crystal & system & functional & remark & E$_c$ − ε(1+/1-) [eV] \\
\hline
N on O's site in amorphous InGaZnO4 & at an O site originally bonded to Ga at 1.89 Å, Zn at 2.02 Å, In at 2.18 Å & HSE06 (relaxed in HSE06) & a learned potential made the glass; not checked against measurements, and a related check on crystals missed; the RPA puts such levels lower in energy; one site in one model & 1.14 \\